DFT results

According to vdW-DF-C09, the ordered Zr0.5Ti0.5O2 (1 0 0) surface in Pmn21, no. 31 (5.8 Å thick film) has an ionization potential of 7.41 eV.

According to LDA, the Ag3SnP7 (0 1 0) surface in P21/m, no. 11 (11.0 Å thick film) has an ionization potential of 5.27 eV.